Computed values

1. Eu3SbO6 (No. 148): DFT (r2SCAN) (ρλ)_max (worst transport axis) 156 ×10⁻¹⁶ Ω m², transport spin polarization Pt 100 %
2. FeSc4Br5 (No. 134): r²SCAN+rVV10 3d-projected electron count per Fe site in the occupied bands 6.9, DOS-weighted average of E − E_VBM over occupied Fe 3d states -1.26 eV, 3d-projected electron count per Sc site in the occupied bands 1.8, DOS-weighted average of E − E_VBM over occupied Sc 3d states -1.97 eV, 4p-projected electron count per Br site in the occupied bands 5.4, DOS-weighted average of E − E_VBM over occupied Br 4p states -5.01 eV